First-principles data

1. UZnSrO5 in C2/c, No. 15: r2SCAN shifted to the HSE06 gap with spin–orbit coupling principal refractive index at 589 nm (axis inclined 12° to c) 1.95, index of refraction for b-polarized light (589 nm) 1.99, index of refraction at 589 nm along a principal axis tilted 36° from a 2.02